r²SCAN predicts that a PdRh3(100) slab [I4/mmm, tetragonal] (3.8 Å slab) has an electron work function of 5.09 eV.